{"formula": "cubic antiperovskite Ba₃SnO", "case": "lanthanum substitutional on barium, La doping level: 4.17%", "xc": "r2SCAN", "lattice constant a [Å]": 5.451, "mean distance from the doped site to its 2 nearest neighbours [Å]": 2.407, "change in volume per atom [%]": -0.903}